BaMn2O4 in #11 by r²SCAN+U, at 300 K with vibrations -> volume at 300 K with vibrations by r2SCAN+U 14.15 Å³ per atom